DFT results

| compound | case | functional | remark | binding energy E_b of the carbon 1s level with respect to the vacuum level of the surface without adsorbates (calibrated to one measured line) [eV] |
|---|---|---|---|---|
| amorphous SiO2 with 4.1 F atoms/nm² | C atom (bonded to H and 2 N; C-N 1.32 to 1.33 Å) of intact adsorbed 1,2,4-triazole, surface coverage 0.69 nm⁻² | HSE06 ΔSCF on r2SCAN+rVV10 geometries | its lab check passed, but had no case like this; one small patch, and a learned potential made the glass; the surface is metastable, as it has a lower form | 293.82 |